Calculated properties

Task: estimate the LAK ΔSCF on r²SCAN geometries result for a Ga atom (neighbours O at 1.81, 1.82 and 1.84 Å; H at 1.72 Å; nearest metal Zn at 2.94 Å; 1.72 Å from the defect) at an O vacancy holding one H (charge +1; as H on metal; the missing O was bonded to 1 In and 2 Ga; nearest metals Ga at 1.9 Å, Ga at 1.9 Å, In at 2.7 Å, Zn at 3.4 Å and In at 3.5 Å) in amorphous In-Ga-Zn-O (In:Ga:Zn = 1:3:2) (remark: not checked against measurements; a learned potential made the glass; without the cell's charged background, about 0.2 eV higher per unit of positive charge).
Answer: Ga 2p binding energy relative to the average for gallium in the defect-free film 0.49 eV

Task: estimate the PBEsol ΔSCF on r²SCAN+rVV10 geometries result for a Ge atom (in Cl3Ge; bonded to 3 Cl, and to Co of the surface) of reacted GeCl4 (split into Cl3Ge (on Co and Si) and Cl (on Co and Si)) on CoSi<sub>2</sub>(111) (bare, Si-Co-Si termination) (coverage 0.91 per nm²) (remark: its lab check passed, but had no case like this; a 3p hole stands in for the 3d one; other products may be lower).
Answer: E<sub>B</sub>(Ge 3d5/2) (E<sub>F</sub> = 0, calibrated to one experimental line) 30.53 eV

Q: What does B2GP-PLYP-D3(BJ)//ωB97X-D3(BJ) give for the gas-phase dissociative ionization e⁻ + SiH2(NMe3) → SiH2⁺ + NMe3 + 2 e⁻ (remark: not checked against measurements)?
A: The thermodynamic threshold energy at 0 K is 10.31 eV.

Task: estimate the r²SCAN+rVV10 result for wurtzite ZnO with Mg on 33.3% of the cation sites ((0001) film at +2% biaxial strain, one quasi-random Zn32Mg16O48 cell) (remark: not checked against measurements).
Answer: static dielectric constant perpendicular to c at fixed strain 7.53 and ε<sub>33</sub>^S (static) 8.96

Task: estimate the r2SCAN result for a Ge dangling bond (backed by three Ge) near the interface of SiO2 on Ge(001) (0.7 Å into the Ge from interface 1) (remark: one site in one model; shallow levels aren't counted).
Answer: equilibrium charge state for any Fermi level position in the Ge gap -1 e

Task: estimate the r2SCAN result for interstitial H in amorphous InGaZnO4 (charge -1, with H bonded to Ga at 1.60 Å, and 2.39 Å from the nearest O) (remark: a learned potential made the glass; this method's wavenumbers just missed their lab check).
Answer: wavenumber of the stiffest harmonic H mode 1683 cm^-1 and net Bader charge of H -0.44 e

Task: estimate the harmonic transition-state theory on r²SCAN+rVV10//rev-vdW-DF2 result for MoOBr<sub>2</sub>(ads) → MoOBr(ads) + Br(ads) on the Mo(110) surface (remark: the same calculation in rev-vdW-DF2 missed its lab check on barriers).
Answer: log10 of the forward rate coefficient in s⁻¹ at 200 °C 10.2, log10 of the forward rate coefficient in s⁻¹ at 300 °C 10.5, log10 of the forward rate coefficient in s⁻¹ at 400 °C 10.7 and log10 of the reverse rate constant in s⁻¹ at 300 °C, per site at unit coverages 4.9

Q: What does harmonic transition-state theory on r²SCAN+rVV10//rev-vdW-DF2 give for the reaction CH3N(CH2)CHCN(CH3)CH3* + O* → CH3N(CH)CHCN(CH3)CH3* + OH* on Co(0001) (remark: the same calculation in rev-vdW-DF2 missed its lab check on barriers; its magnetic state may differ from rev-vdW-DF2's)?
A: The log10 k<sub>fwd</sub> (s⁻¹ per site, unit coverages) at 200 °C is 1.4, the log10 k<sub>fwd</sub> (s⁻¹ per site, unit coverages) at 300 °C is 3.4, the log10 k<sub>fwd</sub> (s⁻¹ per site, unit coverages) at 400 °C is 4.8 and the log10 of the reverse rate constant in s⁻¹ at 300 °C, per site at unit coverages is 3.4.

Task: estimate the r²SCAN+rVV10 result for perovskite-type SrTiO<sub>3</sub> in which barium replaces 4 of the strontium atoms in 8 formula units (one quasi-random cell, (001) film clamped to the lattice of SrRuO3, space group P42mc) (remark: not checked against measurements; for one orientation of the dopants).
Answer: mean strontium–ligand distance 2.753 angstrom, smallest nearest-neighbor distance around Sr 2.680 angstrom, effective coordination number (ECN) of strontium 11.7, largest strontium shift from the ideal position 0.13 angstrom, mean barium–ligand distance 2.809 angstrom and smallest nearest-neighbor distance around Ba 2.743 angstrom

Task: estimate the PBE0-D3(BJ)//ωB97X-D3(BJ) result for the gas-phase ion-pair formation e⁻ + GeCl3(OiPr) → GeCl2(OiPr)⁺ + Cl⁻ + e⁻ (remark: not checked against measurements).
Answer: thermodynamic threshold energy at 0 K 8.13 eV

Q: What does harmonic transition-state theory on RPBE//rev-vdW-DF2 give for SiI(CH<sub>3</sub>)<sub>2</sub>(ads) → Si(CH<sub>3</sub>)<sub>2</sub>(ads) + I(ads) on the Cu(111) surface (remark: an adsorbate has partly split)?
A: The log10 of the forward rate coefficient in s⁻¹ at 200 °C is 13.0, the log10 of the forward rate coefficient in s⁻¹ at 300 °C is 12.9 and the log10 of the forward rate coefficient in s⁻¹ at 400 °C is 12.9.

Task: estimate the ωB97M-V//r²SCAN+rVV10 result for the reaction OH* + PhPO3H2 → C6H6O3P* + H2O (PhPO3H2 = phenylphosphonic acid) on a-HfO<sub>2</sub> (6.7 OH/nm²) (1.19 nm² cell) (remark: not checked against measurements; one patch of a glass that a learned potential made; other bonds change too).
Answer: ΔE<sub>rxn</sub> (separated reactants → separated products) -0.15 eV and desorption energy of the gaseous by-product 2.10 eV

Task: estimate the r²SCAN+rVV10 result for Al(110) slab, initially bare, with Cl surface coverage of 17.8 atoms per square nanometre (0.90 nm² cell) (remark: a rebuilt layer, which a real surface needn't reach; this method missed its lab check on level shifts).
Answer: work function (WF) 5.89 eV and modification-induced work function change, ΔΦ 1.71 eV

Task: estimate the rev-vdW-DF2 with HSE06 band edges result for Zr on Dy's site in Dy2O3 in Ia-3 (on the 8a site with 6 O neighbours at a mean 2.28 Å, with the pure elements as reservoirs) (remark: the guest's 4f shell is frozen; not checked against measurements).
Answer: formation energy for E<sub>F</sub> in the middle of the band gap -0.74 eV and defect charge state q (E<sub>F</sub> at midgap) 1 e

Q: What does B2GP-PLYP-D3(BJ)//ωB97X-D3(BJ) give for the gas-phase ion-pair formation e⁻ + NHMe → CH3⁺ + NH⁻ + e⁻ (parent molecule: methylaminyl radical) (remark: not checked against measurements)?
A: The thermodynamic threshold energy at 0 K is 12.76 eV.

Experimentally, Pt2Si (I4/mmm) has a work function of 5.6 eV (approximate mid-value of reported values).
Task: estimate the optB88-vdW//rev-vdW-DF2 result for the (301) surface of Pt2Si in I4/mmm (outer planes as cut: Si/Pt/Pt/Si at depths of 0.0/0.3/1.0/1.3 Å, axes: 4.0 × 4.0 × 6.0 Å) (remark: not checked against measurements).
Answer: E<sub>vac</sub> − E<sub>F</sub> 5.2 eV

Task: estimate the LC-ωPBE-D3(BJ)/SMD//B3LYP-D4 result for the aqueous cleavage of the Si-O bond of SiH(SiH3)2-OH (a cluster model of silicon) by HF with H3O⁺ (3 further explicit waters, etchant at 1 mol/L, its parts already together, associative path) (remark: this method missed its lab check; no saddle was found, so a constrained structure stands in for it).
Answer: ΔG(isolated reactants → transition state 2) for cleavage of the Si–O bond at 25 °C 33.2 kJ/mol

Task: estimate the transition-state theory on r²SCAN+rVV10 result for the reaction GeCl4 → GeCl3* + Cl* on H/Ge(100)-(2×1) at one H per dimer atom (1.28 nm² cell, gas at 10 Pa) (remark: this method missed its lab check on sticking probabilities; from a constrained structure, not a true saddle; the product can fall back, so it assumes a further step that takes 1 s; with estimated vibrations).
Answer: log10 of the net turnover frequency in s⁻¹ at 150 °C, neglecting competing reactions -8.7, log10 of the net turnover frequency in s⁻¹ at 250 °C, neglecting competing reactions -7.0, log10 of the net turnover frequency in s⁻¹ at 350 °C, neglecting competing reactions -6.9 and log10 of the net turnover frequency in s⁻¹ at 450 °C, neglecting competing reactions -7.6

Q: What does ωB97M-V without VV10//ωB97X-D3(BJ) give for gaseous IrO2H (name: hydridodioxoiridium) (remark: not checked against measurements)?
A: The isotropic static electronic polarizability is 6.28 Å³.

Q: What does rev-vdW-DF2 give for the reaction acac* + HI* → Hacac* + I* on Ni(111) (Hacac: acetylacetone (enol), acac: acetylacetonate) (remark: not checked against measurements)?
A: The reaction energy with each species adsorbed separately is -1.53 eV.

Task: estimate the PBE0-D3(BJ) result for the gas-phase reaction Cu(nacnac)(NMe3) → Cu(nacnac) + NMe3 (nacnac: N,N'-dimethyl-2,4-pentanediiminato) (remark: this method missed its lab check).
Answer: bond-breaking enthalpy at 298 K 75.1 kJ/mol and entropy change of the reaction at 298 K and 1 bar 158 J/(mol K)

Q: What does LAK ΔSCF on r²SCAN geometries give for the mean line of the regular O atoms 3 to 5.5 Å from the metal in the monoclinic HfO2(001) in a stack of (001)-oriented monoclinic HfO<sub>2</sub> between (001)-oriented TaN electrodes (remark: one small model of the interface; the stack has a lower, rebuilt form; the oxide's binding energies are probably too high)?
A: The E<sub>B</sub>(O 1s) relative to E<sub>F</sub>, calibrated to one measured peak is 531.70 eV.

Task: estimate the HSE06 at r²SCAN's lattice result for Al on Ga's site next to interstitial H in wurtzite GaN in P63mc (charge -1, Cs symmetry, local vibrational mode: the highest of 6).
Answer: wave number within the harmonic approximation 1551 cm^-1

Task: estimate the r²SCAN+rVV10 result for Sc:ZrO<sub>2</sub> in the antipolar Pbca phase, 6.25 cation% Sc, with compensating V_O on 1.56% of O sites (clamped to the polar phase's (001) plane at -2% biaxial strain, in its own lowest orientation, one quasi-random Zr30Sc2O63 cell).
Answer: mean Bader charge on Sc atoms 2.11 e, mean Bader charge on Zr atoms 2.69 e and mean Bader charge on O atoms -1.35 e

Q: What does r²SCAN+rVV10 give for the reaction GeH4(g) → GeH3* + H* (dissociative adsorption; GeH3 goes to the Ge atom and H to the Si atom) at the two atoms of one dimer (bare Si and bare Ge) on clean 2×1 surface of pseudomorphic Si<sub>0.75</sub>Ge<sub>0.25</sub>(001) with the Si in-plane lattice parameter (in-plane strain −1.0%) (2.36 nm² cell) (remark: not checked against measurements; one random arrangement of the alloy; other bonds change too; the product isn't quite the equation's)?
A: The reaction energy from separated reactants to product is -2.14 eV.

Task: estimate the PBEsol result for W in Im-3m (under a constant hydrostatic pressure of 8 GPa, in tension along [100], other stresses relaxed, stress and strain counted from the hydrostatic state).
Answer: Cauchy stress at 1% tensile strain 4.51 GPa, Cauchy stress at 2.5% tensile strain 10.7 GPa, Cauchy stress at 5% tensile strain 19.5 GPa, Cauchy stress at 7.5% tensile strain 26.2 GPa, Cauchy stress at 10% tensile strain 30.3 GPa and Cauchy stress at 12.5% tensile strain 31.6 GPa

Q: What does RPBE give for Cl at the coincidence boundary between Ru (0001) and 3C-SiC (111) terminated by Si (one solute atom per 0.76 nm², matched at 4:3 surface cells, rotated by 30°, SiC strained by 1.4% and 1.4%) (remark: not checked against measurements; an idealized interface, with no sites tried inside the SiC)?
A: The lowest segregation energy, referenced to a substitutional site in bulk Ru (negative values favour segregation) is -1.83 eV.

Q: What does HSE06 (partly with r²SCAN force constants) + T-matrix and Boltzmann transport give for substitutional arsenic (AsSi) in Si (charge +1, no free-carrier scattering) (remark: the same calculation in r2SCAN missed its lab check on dopants that give free carriers)?
A: The defect concentration giving Δκ<sub>L</sub>/κ<sub>L</sub>,0 = −10% at 300 K is 1.1e+19 per cm³ and the defect concentration giving Δκ<sub>L</sub>/κ<sub>L</sub>,0 = −50% at 300 K is 1.9e+20 per cm³.

Q: What does ωB97X-D3(BJ) give for the gas-phase protolysis CoCp(CO)2 + HCOOH → Co(HCOO)(CO)2 + CpH?
A: The newly formed Co–O bond distance in product 1 is 2.02 angstrom, the Co-O Mayer BO (bond formed, product 1) is 0.80, the Hirshfeld stockholder charge on the first product's cobalt atom is 0.21 e, the new H–C bond length in the second product is 1.11 angstrom and the second-product Mayer bond order for the newly created H–C bond is 0.92.

Task: estimate the ωB97X-D3(BJ) result for the gas-phase reaction WCl5 + Si(OOH)(OSiH3)3 → W(OOSi(OSiH3)3)Cl4 + HCl (second reactant: a molecular model of a hydroperoxide; surface modeled: silica) (remark: the new group bends back onto the metal, which a surface may not allow).
Answer: newly formed W–O bond distance in product 1 1.90 angstrom, W-O Mayer BO (bond formed, product 1) 1.01 and Hirshfeld stockholder charge on the first product's tungsten atom 0.55 e

Q: What does r2SCAN give for Mn_Al at the (110) APB in AlRu in Pm-3m (with a shift of 1/2[1-11], after sliding sideways from the ideal structure) (remark: not checked against measurements)?
A: The segregation energy at the site closest to the fault plane (negative = bound) is 0.001 eV.

Task: estimate the r²SCAN+rVV10 result for the reaction O-WCl4* + H2O → O-WCl3(OH)* + HCl (co-reactant's ligand exchange; following O-H* + WCl5 → O-WCl4* + HCl; the grafted W is bonded to one O and one OH of the surface) on OH-terminated α-cristobalite SiO<sub>2</sub>(101), 4.9 single SiOH/nm² (1.63 nm² cell) (remark: the saddle may be that of another motion).
Answer: q<sub>B</sub>(reacting W, TS) 2.55 e and q<sub>B</sub>(reacting Cl, TS) -0.34 e